Computed values

formula	case	functional	remark	intrinsic coercive field from the maximum slope of the switching path, forward [MV/cm]	intrinsic Ec from the steepest slope of the path (backward) [MV/cm]
wurtzite GaN with Zn on 4.17% of the cation sites and Ge on 4.17% of the cation sites	stress-free, one quasi-random Ga44Zn2Ge2N48 cell, uniform polarization reversal through the layered hexagonal structure	r2SCAN+rVV10	this method missed its lab check; real films switch at far lower fields	40.5	40.8
polar orthorhombic (Pca2_1) ZrO₂, Al on 6.25% of cation sites, Si on 3.12% of cation sites, compensating O vacancies on 1.56% of O sites	stress-free, one quasi-random Zr29Al2SiO63 cell, uniform polarization reversal with oxygen crossing the cation planes, through Pbcm	r2SCAN+rVV10	this method missed its lab check; the polar phase is strongly distorted; real films switch at far lower fields	13.9	31.9
wurtzite-type GaN with calcium substituted on 8.33% and silicon on 8.33% of the cation sites	(0001) film at 0% biaxial strain, one quasi-random Ga40Ca4Si4N48 cell, uniform polarization reversal through the layered hexagonal structure	DFT (LDA)	the same calculation in r2SCAN+rVV10 missed its lab check; real films switch at far lower fields	42.4	40.9
Pca2₁ HfO₂ with Mg on 6.25% and Ta on 12.5% of the cation sites	stress-free, one quasi-random Hf26Ta4Mg2O64 cell, uniform polarization reversal with oxygen crossing the cation planes, through Pbcm	DFT (r2SCAN)	the same calculation in r2SCAN+rVV10 missed its lab check; real films switch at far lower fields	18.1	19.7
wurtzite-type AlN with magnesium substituted on 16.7% and hafnium on 16.7% of the cation sites	(0001) film at 0% biaxial strain, one quasi-random Al32Mg8Hf8N48 cell, uniform polarization reversal through the layered hexagonal structure	DFT (r2SCAN)	the same calculation in r2SCAN+rVV10 missed its lab check; real films switch at far lower fields	24.6	24.2
La- and H-doped o-HfO₂ (Pca2₁), La on 3.12% of cation sites and H on 1.56% of anion sites	stress-free, one quasi-random Hf31LaO63H cell, uniform polarization reversal with oxygen crossing the cation planes, through Pbcm	DFT (r2SCAN)	the same calculation in r2SCAN+rVV10 missed its lab check; real films switch at far lower fields	18.1	18.1
Pca2₁ ZrO₂ with Sr on 3.12% and Ta on 6.25% of the cation sites	stress-free, one quasi-random Zr29Ta2SrO64 cell, uniform polarization reversal with the polar and spacer layers swapping roles	DFT (PBEsol)	the same calculation in r2SCAN+rVV10 missed its lab check; real films switch at far lower fields	10.2	10.0
polar Pca2₁ HfO₂ containing Y on 6.25% of cation sites together with compensating O-site vacancies on 1.56% of O sites	(111) film at -2% biaxial strain, one quasi-random Hf30Y2O63 cell, uniform polarization reversal through the tetragonal structure	DFT (PBEsol)	the same calculation in r2SCAN+rVV10 missed its lab check; real films switch at far lower fields	11.7	10.3